SiBr3CH3/ZrSi2(021) (c < a < b setting, Si-terminated)
functional: RPBE//rev-vdW-DF2
remark: the same calculation in rev-vdW-DF2 missed its lab check
adsorption energy (negative if bound): 0.35 eV
formation energy (against CH4(g), SiH4(g), HBr(g) and H2(g)): -1.52 eV